Task: estimate the DD-r2SCAN result for Ga on Ge's site in rutile GeO2 (P42/mnm) (in its lowest form at each charge) (remark: not checked against measurements).
Answer: V_rel (q = 0) 4.1 Å³

Task: estimate the r2SCAN-D4//ωB97X-D3(BJ) result for gaseous Zr(NCO)(OMe)3 (name: (isocyanato)trimethoxozirconium) (remark: not checked against measurements).
Answer: IP_vert 9.02 eV, adiabatic ionization energy 9.10 eV, adiabatic electron affinity (AEA) 0.13 eV and vertical electron detachment energy of the anion 1.42 eV

Q: What does rev-vdW-DF2 give for CH2N* → HCN* + H* on the Al-terminated RuAl(100) surface (remark: this method missed its lab check)?
A: The forward activation barrier from the adsorbed reactant is 1.71 eV.

Q: What does r2SCAN+rVV10 give for a substrate-free film of 8 cation planes cut parallel to (100) from a halite-type MgO crystal (Fm-3m) (2×2 supercell, 2 H2O adsorbed on each surface per 35 Å² cell) (remark: not checked against measurements; sensitive to the arrangement of H; the k-mesh can miss a band edge)?
A: The EA (bulk band edge, mean of both faces) is -0.11 eV.